| formula | method | energy relative to the starting structure [eV] |
|---|---|---|
| Si: the Si(001) surface with 1 Br, 1 P and 1 Si added, structure 84101e | PBEsol | -1.44 |